Simulation summary

When the AlN(0001) surface with 3/4 ML NH2 and 1/4 ML NH3 atop Al, after substitution of Br for 6.0 NH2 per nm² (1.00 nm^2 surface supercell) is calculated with RPBE//r²SCAN+rVV10 (remark: a rebuilt layer, which a real surface needn't reach; the polar slab has an unscreened field), the change in vacuum level on surface modification, aligned to the potential in the slab interior is 1.53 eV.

We ran rev-vdW-DF2//r²SCAN+rVV10 on the surface of amorphous HfO2, initially clean, on which O atoms at an areal density of 5.0 nm⁻² have each been replaced with 2 F (1.20 nm^2 surface supercell) (remark: a rebuilt layer, which a real surface needn't reach; one patch of a glass that a learned potential made) and found that its change in vacuum level on surface modification, aligned to the potential in the slab interior is 0.74 eV.

When originally adsorbate-free diamond(100) with rows of non-buckled dimers in 2×1 order, with 15.8 F nm⁻² added by adsorption (1.01 nm^2 surface supercell) is calculated with rev-vdW-DF2//r²SCAN+rVV10 (remark: r2SCAN+rVV10 missed its lab check on level shifts; r2SCAN+rVV10's magnetism here may be an artefact), the change in vacuum level on surface modification, aligned to the potential in the slab interior is 1.39 eV.

We ran rev-vdW-DF2//r²SCAN+rVV10 on hydroxylated bixbyite Y2O3(111) with a bridging OH coverage of 3.1 per nm², in which 0.5 OH per nm² have been replaced by Cl (1.94 nm^2 surface supercell) and found that its change in vacuum level on surface modification, aligned to the potential in the slab interior is 0.33 eV.